LDA gives orthorhombic Ag3Ca2Y4 (space group #38) (remark: doubtful: it includes the strain energy of another functional's geometry) a mixing enthalpy with respect to P-62m Ca2Ag and P-62m Y2Ag of 49.87 meV/atom.